Calculated properties

CdHe2TiF6 in Fm-3m by r2SCAN+D3(BJ) → lowest zone-center optical phonon frequency (negative if imaginary) 30.27 cm-1, ε∞ (isotropic average) 2.288, polarization-averaged long-wavelength refractive index 1.513, birefringence (ne − no) 0.000
cubic perovskite cesium cadmium chloride, +3% biaxial strain in the (001) plane by PBEsol → lowest zone-center optical phonon frequency (negative if imaginary) 41.09 cm-1
Co2Si in Fm-3m by PBEsol → lowest zone-center optical phonon frequency (negative if imaginary) 245.9 cm-1
BaMgAl3 in I-4m2 by SevenNet-l3i5 (machine-learned potential) → lowest zone-center optical phonon frequency (negative if imaginary) 85.05 cm-1
CaAg4P2 in Cmmm, +1.6% biaxial strain in the (001) plane, other dimensions held by HSE06 → lowest zone-center optical phonon frequency (negative if imaginary) 61.33 cm-1
Mg3BN3 in P4/mmm, +1% uniaxial strain along [001] by PBEsol → lowest zone-center optical phonon frequency (negative if imaginary) 152.6 cm-1
RbKCaSnO4 in P2/m, +3% biaxial strain in the (001) plane, other dimensions held by r²SCAN → lowest zone-center optical phonon frequency (negative if imaginary) 64.89 cm-1, ε∞ (isotropic average) 3.441, polarization-averaged long-wavelength refractive index 1.855
Na2CaSnSTe3 in Cm by PBEsol → lowest zone-center optical phonon frequency (negative if imaginary) 28.07 cm-1
La2Ru3Pt in R-3m, on the lattice of La2Ru3Co by r²SCAN → lowest zone-center optical phonon frequency (negative if imaginary) 58.79 cm-1
SrCd4Se2S3 in Immm by PBEsol → lowest zone-center optical phonon frequency (negative if imaginary) -86.19 cm-1
ScAl2N3 in P3m1, at 8 GPa by PBEsol → lowest zone-center optical phonon frequency (negative if imaginary) 107.2 cm-1, average κL at 300 K 86.38 W/m·K, 300 K lattice thermal conductivity (LTC) transverse to the c axis 110.4 W/m·K, κph ∥ c at 300 K 38.29 W/m·K, average κL at 300 K (isotopically pure) 86.47 W/m·K
BaCo2Ge2 in I4/mmm by PBEsol → lowest zone-center optical phonon frequency (negative if imaginary) 108.6 cm-1